According to GGA-PBEsol, intermetallic LuIn4 (P2_1/m) has an average nearest-neighbor distance at the 12-coordinate Lu site of 3.224 Å.